DFT results

r2SCAN gives a Ga atom (bonded to 4 O; 3.56 Å from the defect) at an O vacancy holding one H (charge +1; as H on metal; the missing O was bonded to 3 Ga; nearest metals Ga at 1.8 Å, Ga at 2.1 Å, Ga at 2.4 Å, Ga at 3.2 Å and Ga at 3.5 Å) in amorphous Ga2O3 (remark: such values missed their lab check; a learned potential made the glass) a ⁷¹Ga quadrupolar coupling constant C_Q of 16.6 MHz and an EFG asymmetry parameter η of 0.20.

ωB97M-V/SMD//B3LYP-D4 predicts that the third transition state in the aqueous cleavage of the Hf-O bond of Hf(OH)3-OSi(OH)3 (a cluster model of a silicate of Hf) by HCl (3 further explicit waters, etchant at 1 mol/L, its parts already together, a path on which the metal first binds the new group; at this point: Hf-O breaks) has a Hf(central)–O(leaving) Wiberg index of 0.13, an IAO charge on the central Hf atom of 1.65 e and a leaving O atom charge (IAO) of -0.89 e.